Task: estimate the DFT-r2SCAN result for chlorine substituting for oxygen in amorphous InGaZnO4 with a low density of 5.53 g/cm³ (O site originally coordinated by Ga (1.87 Å) and three In (2.11, 2.24 and 2.42 Å)) (remark: a learned potential made the glass; not checked against measurements; one site in one model; includes a lasting rearrangement of the glass).
Answer: reaction energy of filling the O vacancy (negative if favourable) (from ½Cl2, charge 0 when empty and +1 when filled, Fermi level at the conduction band minimum) -1.51 eV and reaction energy of filling the O vacancy (negative if favourable) (from ½Cl2, charge +2 when empty and +1 when filled, Fermi level at the conduction band minimum) -1.11 eV